First-principles data

Within DFT (r2SCAN), CaSbSi2 [P21/m] is found to have an E_f of -0.48 eV per atom.
Within DFT (r2SCAN), ordered In0.5Al1.5O3 [P-1] is found to have an E_f of -2.87 eV per atom.
O8P2Zn3 [P21/c] was studied in DFT (r2SCAN), where its E_f equals -2.12 eV per atom. Experimentally, O8P2Zn3 (phase not stated) has a formation enthalpy of -2892 kJ/mol (298 K).
BaIrO6Ra2 [I4/m] was studied in DFT (r2SCAN), where its E_f equals -2.20 eV per atom.
Within r2SCAN+U, MgO4Ti2 [I41/a] is found to have an E_f of -3.13 eV per atom.
IrSbZn2 [P63/mmc] was studied in r2SCAN+rVV10, where its E_f equals 0.00 eV per atom.
B8ScTa2Ti [Pmmm] was studied in DFT (r2SCAN), where its E_f equals -0.95 eV per atom.
Within hybrid DFT (HSE06), K10MgSc8GeS20 [P2] is found to have an E_f of -1.75 eV per atom.
La2MgSi2 [P4/mbm] (spin-paired calculation) was studied in DFT (r2SCAN), where its E_f equals -0.72 eV per atom.
Within r2SCAN+U, O6V3Zn [Pc] is found to have an E_f of -2.33 eV per atom.
Cu2O5Se [C2/c] was studied in DFT (r2SCAN), where its E_f equals -0.65 eV per atom.
Within DFT (r2SCAN), V2Tc8Mn6Ru8AlSi7 [Fm-3m] is found to have an E_f of -0.55 eV per atom.
AsLi4N3 [Ibca] was studied in DFT (r2SCAN), where its E_f equals -0.54 eV per atom.
Within r2SCAN+rVV10, CoGaS5Ta [P1] is found to have an E_f of -0.79 eV per atom.
Within DFT (r2SCAN), Ca3Fe4LaSi4 [P4mm] is found to have an E_f of -0.39 eV per atom.
Within DFT (r2SCAN), As5Ca3InW [Pm] is found to have an E_f of -0.74 eV per atom.